Q: What does rev-vdW-DF2//r2SCAN+rVV10 give for the reaction HCl(g) → Cl(surface) + 1/2 H2(g) on clean Au(100) surface after uptake of 17.8 Cl atoms/nm² (surface area of 1.34 nm² per cell) (remark: r2SCAN+rVV10 missed its lab check; a lower structure may exist; a rebuilt layer, which a real surface needn't reach)?
A: The mean reaction energy between zero coverage and this coverage is 0.17 eV.

Task: estimate the rev-vdW-DF2//r2SCAN+rVV10 result for the reaction N(surface) + H2O(g) + 1/2 H2(g) → O(surface) + NH3(g) on initially bare ZrN(100), after replacing 4.8 N per nm² by O (0.84 nm² cell) (remark: not checked against measurements).
Answer: mean reaction energy between zero coverage and this coverage -0.27 eV and mean ΔE_rxn from 2.4 nm⁻² up to this coverage -0.21 eV

Task: estimate the rev-vdW-DF2//r2SCAN+rVV10 result for the reaction O(surface) + 1/2 S2(g) → S(surface) + 1/2 O2(g) on initially bare rutile SnO2(110), after replacing 3.1 O per nm² by S (surface area of 1.29 nm² per cell) (remark: not checked against measurements; sensitive to the slab's thickness).
Answer: mean reaction energy between zero coverage and this coverage 1.07 eV

Task: estimate the rev-vdW-DF2//r2SCAN+rVV10 result for the reaction H(g) → H(surface) on initially bare β-Si₃N₄(101̄0) surface at an adsorbed H coverage of 3.0 nm⁻² (surface area of 1.32 nm² per cell) (remark: not checked against measurements; a rebuilt layer, which a real surface needn't reach).
Answer: mean reaction energy between zero coverage and this coverage -3.99 eV

Task: estimate the r2SCAN+rVV10 result for the reaction 1/2 O2(g) → O(surface) on clean Nb(110) surface after uptake of 3.3 O atoms/nm² (surface area of 0.92 nm² per cell) (remark: this method missed its lab check).
Answer: mean reaction energy between zero coverage and this coverage -5.26 eV and mean ΔE_rxn from 1.1 nm⁻² up to this coverage -5.31 eV

Q: What does RPBE//r2SCAN+rVV10 give for the reaction 1/2 I2(g) → I(surface) on I/Si(111), coverage 5.2 I nm⁻², adsorbed on the clean 2×2 adatom/rest-atom reconstruction (surface area of 1.53 nm² per cell) (remark: r2SCAN+rVV10 missed its lab check on metals; a rebuilt layer, which a real surface needn't reach)?
A: The mean reaction energy between zero coverage and this coverage is -1.40 eV and the mean ΔE_rxn from 3.9 nm⁻² up to this coverage is -0.86 eV.

Q: What does rev-vdW-DF2//r2SCAN+rVV10 give for the reaction 1/2 N2(g) → N(surface) on clean Rh(111) surface after uptake of 16.1 N atoms/nm² (surface area of 0.75 nm² per cell) (remark: r2SCAN+rVV10 missed its lab check; a rebuilt layer, which a real surface needn't reach; r2SCAN+rVV10's magnetism here may be an artefact)?
A: The mean reaction energy between zero coverage and this coverage is 0.44 eV and the mean ΔE_rxn from 12.1 nm⁻² up to this coverage is 0.77 eV.

Task: estimate the r2SCAN+rVV10 result for the reaction OH(surface) + 1/2 Cl2(g) → Cl(surface) + 1/2 O2(g) + 1/2 H2(g) on Ge(100)-(2×1), with one OH and one H on each dimer, and every OH on the same side of the row, after replacing 0.8 OH per nm² by Cl (1.28 nm² cell) (remark: this method missed its lab check on metals).
Answer: mean reaction energy between zero coverage and this coverage 0.91 eV